Computed values

crystal & symmetry & case & method & remark & dissolution energy neglecting zero-point vibrations [eV] \\
\hline
WC & P$\bar{6}$m2, hexagonal & interstitial boron atom, lowest-energy site, B coordinated by 3 C, relative to α-rhombohedral B & RPBE on rescaled r2SCAN geometries & not checked against measurements & 0.86 \\